Computed values

When Al2ZrO5 in Cmcm, No. 63 (+1% biaxial strain in the (001) plane) is calculated with DFT-PBEsol, the volume is 11 Å³/atom.